First-principles data

polar Pca2_1 Hf$_{0.5}$Zr$_{0.5}$O$_{2}$(001) slab between the (110) faces of two molybdenum electrodes shorted together, 8 cation planes thick, ordered alloy, bcc Mo strained to fit the film, abrupt single-domain model, polarization counted from cubic fluorite, polarized from bottom to top, with one added H atom in the top electrode, one per 79 Å², neutral cell | r²SCAN+rVV10 (remark: not checked against measurements) | formation energy of the added H (relative to H2 at 0 K, uncorrected): 0.33 eV | number of electrons that the defect gives the bottom electrode's own atoms (Bader): -0.02 | number of electrons that the defect gives the top electrode's own atoms (Bader): -0.53 | Bader charge of the added H: -0.48 e | depth of the added H past the electrode's first metal plane: 1.53 Å
hexagonal wurtzite Al$_{0.67}$Sc$_{0.33}$N(0001) slab between the Ti-terminated (111) surfaces of two TiN electrodes shorted together, 8 cation planes thick, ordered alloy with zigzag chains of the rarer cation, rock-salt TiN strained to fit the film, abrupt single-domain model, polarized from bottom to top, with one added H atom in the top electrode, one per 55 Å², neutral cell | PBEsol with a finer k-mesh on r²SCAN+rVV10 geometries (remark: not checked against measurements; the electrode is strained by up to 5.6%) | formation energy of the added H (relative to H2 at 0 K, uncorrected): 2.53 eV
ferroelectric Pca2_1 Hf$_{0.5}$Zr$_{0.5}$O$_{2}$(001) film sandwiched between Ti-terminated TiN(111) electrodes under short-circuit conditions, 8 cation planes thick, ordered alloy, rock-salt TiN strained to fit the film, abrupt single-domain model, polarization counted from cubic fluorite, polarized from bottom to top, with one added H atom between cation planes 4 and 5 from the bottom, one per 79 Å², neutral cell | LDA on r²SCAN+rVV10 geometries (remark: not checked against measurements; the film became distorted at an interface) | formation energy of the added H (relative to H2 at 0 K, uncorrected): 1.65 eV